Calculated properties

According to HSE06 on r2SCAN+rVV10 geometries, Sr_Hf–V_O complex at the 180° (010) domain wall in orthorhombic Pca2_1 HfO2 (with tetragonal displacements inverted across the wall and no slip of the polar layers, giving local Pbca order, defect associate of charge 0 occupying (0, 0, 0) and (0.25, -0.25, -0.25) in reduced coordinates of the nonpolar parent, 3-fold oxygen site, 53 Å² of wall per associate, wall motion taking oxygen across the cation plane) (remark: not checked against measurements) has a pristine-wall migration barrier for the same area of wall of 0.930 eV.
According to HSE06 on r2SCAN+rVV10 geometries, La(Hf) substitutional point defect at the 180° domain wall with (100) wall plane in FE orthorhombic Pca2_1 HfO2 (tetragonal motif maintained across the boundary, polar layers not offset, defect with charge -1 at (0, 0, 0) in the paraelectric parent cell, 51 Å² of boundary per defect, boundary motion via O ions shifting inside their own cation tetrahedra) (remark: not checked against measurements; depends on the cell's width) has a pristine-wall migration barrier for the same area of wall of 0.337 eV.
At the HSE06 on r2SCAN+rVV10 geometries level, Yb(Hf) substitutional point defect at the 180° domain wall with (010) wall plane in FE orthorhombic Pca2_1 Hf0.5Zr0.5O2 (with tetragonal displacements inverted across the wall and no slip of the polar layers, giving local Pbca order, alternating cation planes normal to c, charge state -1, defect occupying (0, 0, 0) in reduced coordinates of the nonpolar parent, 53 Å² of wall per defect, wall motion taking oxygen across the cation plane) (remark: not checked against measurements) shows a pristine-wall migration barrier for the same area of wall of 0.849 eV.
At the PBEsol on r2SCAN+rVV10 geometries level, a proton bound to oxygen at the 180-degree domain wall on (010) in polar orthorhombic (Pca21) HfO2 (with the tetragonal pattern reversed and the polar layers in register, which is locally Pbca, charge +1, defect at (0.25, 0.75, 0.25) of the non-polar parent's cell, 3-fold O site, one defect per 53 Å² of wall, wall moving with oxygen staying in its cation tetrahedron) (remark: not checked against measurements) shows a pristine-wall migration barrier for the same area of wall of 1.937 eV.